Crystal	Symmetry	System	Functional	Remark	Result
Li2O	Pnma	-1.5% uniaxial strain along [001]	mBJ	-	hole mass (harmonic mean over directions) 1.905 m_e
C₂H₁₂B₂N₂	P2₁/c	-	r²SCAN+D3(BJ)	-	hole mass (harmonic mean over directions) 1.951 m_e
Rb₂SCl₄Br₂	I4/mmm	-	PBEsol	-	hole mass (harmonic mean over directions) 1.467 m_e; shear modulus (Hill average) 7.89 GPa; Young's modulus (Hill average) 19.93 GPa; elastic constant C11 25.33 GPa; elastic constant C12 6.71 GPa
Pb₂Zn₂Se₃Te	C2	-	MN15-L	doubtful	hole mass (harmonic mean over directions) 0.664 m_e
IrSeF	P3m1	-	r²SCAN+D3(BJ)	-	hole mass (harmonic mean over directions) 0.684 m_e; shear modulus (Hill average) 35.41 GPa; Young's modulus (Hill average) 89.31 GPa; elastic constant C11 195.7 GPa; elastic constant C12 64.52 GPa
C₁₀H₇F₂N₃O	P1̄	pressure: 2 GPa	r²SCAN+D3(BJ)	doubtful	hole mass (harmonic mean over directions) 1.876 m_e
Ca₃STe₂	P3̄m1	-	LDA	-	hole mass (harmonic mean over directions) 0.349 m_e; shear modulus (Hill average) 33.15 GPa; Young's modulus (Hill average) 81.60 GPa; elastic constant C11 91.22 GPa; elastic constant C12 26.83 GPa
calcium scandium silver sulfide Ca₂ScAgS₄	P2/m	uniaxially strained by +2.4% along [100]	GLLB-SC	-	hole mass (harmonic mean over directions) 0.670 m_e
Cs₃H₂F	P3̄m1	-	mTASK	doubtful	hole mass (harmonic mean over directions) 2.551 m_e
SrCaPb2Te4	Imma	Imma order with 62% unlike pairs	r²SCAN	-	hole mass (harmonic mean over directions) 0.172 m_e; energy relative to the P2/m order -8.614 meV/atom
HfSnSi₂O₈	I4̄m2	-	PBEsol	-	hole mass (harmonic mean over directions) 2.230 m_e; shear modulus (Hill average) 99.88 GPa; Young's modulus (Hill average) 259.8 GPa; elastic constant C11 398.9 GPa; elastic constant C12 63.43 GPa
calcium bismuth scandium sulfide Ca₂BiScS₅	Cmc2₁	pressure: 6 GPa	PBEsol	-	hole mass (harmonic mean over directions) 0.657 m_e
MgPb₂SnTe₃S	Pm	-	r²SCAN	-	hole mass (harmonic mean over directions) 0.167 m_e
ScInTe3	Cmc21	-	r²SCAN+D3(BJ)	-	hole mass (harmonic mean over directions) 0.404 m_e
zinc-blende beryllium telluride	-	uniaxially strained by +1.2% along [110]	LDA	-	hole mass (harmonic mean over directions) 0.278 m_e; energy relative to the unstrained cell 0.955 meV/atom; uniaxial stress, positive in tension 1.275 GPa
alpha-beryllium bromide	-	-	r²SCAN	-	hole mass (harmonic mean over directions) 2.426 m_e